At the vdW-DF3-opt1 level, Ga2GeSe (space group I-42d, No. 122) shows a calculated energy gap of 0.22 eV.